HISS predicts that a Si vacancy near the interface of nitrided SiO₂ on the polar faces of 4H-SiC (3.2 Å into the 4H-SiC from interface 1, the Si face, (0001), of 4H-SiC against nitrided SiO2, at a site bonded to 4 C) (remark: one site in one model; the defect moves or rebonds away from this site; a broken-symmetry spin state; the same calculation in HSE06 missed its lab check) has a 0/-2 trap level above the valence band edge of 4H-SiC of 2.39 eV.